DFT results

| Compound | Symmetry | Theory | Root mean square Fermi speed [×10⁶ m/s] | Coupling weighted logarithmic mean phonon energy [meV] | Coupling weighted root mean square phonon energy [meV] | Lambda times mean square phonon energy [meV²] | Phonon energy below which half of lambda lies [meV] | Highest phonon energy [meV] |
|---|---|---|---|---|---|---|---|---|
| Al₄RhLaSi₂ | P4/mmm, No. 123 | r2SCAN meta-GGA | 0.57 | 19 | 26 | 300 | 19 | 56 |
| shandite-type Pb₂Rh₃Se₂ | - | r2SCAN meta-GGA | 0.35 | 9.8 | 14 | 87 | 8.2 | 33 |